[r²SCAN] CrMnTe₂ (Pmma), initial structure Pmc2_1 (remark: doubtful: it relaxed to a cell whose proportions differ from the given one's by over 8%): formation energy per atom = -0.4 eV atom⁻¹
[PBE+D3(BJ)] MgZn₃Te₄ (Cm) (remark: doubtful: it includes the strain energy of another functional's geometry): formation energy per atom = -0.5 eV atom⁻¹
[rev-vdW-DF2] BiTiO₃ (P4mm): formation energy per atom = -2.2 eV atom⁻¹
[PBE+D3(BJ)] ScVI6 (P-31m): formation energy per atom = -1.2 eV atom⁻¹
[MACE-MPA-0 (machine-learned potential)] LuAg₂GaO₄ (P-1), chemically ordered, P-1: formation energy per atom = -1.9 eV atom⁻¹
[PBE+D3(BJ)] Ag2SeBr6 (Fm-3m): formation energy per atom = -0.2 eV atom⁻¹
[LDA] GaAlS3 (R32): formation energy per atom = -1.0 eV atom⁻¹
[PET-MAD-S 1.6 (machine-learned potential)] Sn₂GeSi₅ (Cm): formation energy per atom = 0.1 eV atom⁻¹